| formula | theory | remark | reaction energy (each species adsorbed separately) [eV] |
|---|---|---|---|
| the reaction Al(CH3CH(CH2)CH3)3Cl* + RuCl(CO)3* → Al(CH3CH(CH2)CH3)2Cl* + Ru(CH3CH(CH2)CH3)Cl(CO)3* on Al-terminated RuAl(100) | RPBE//rev-vdW-DF2 | this method puts whole depositions too far uphill | 0.47 |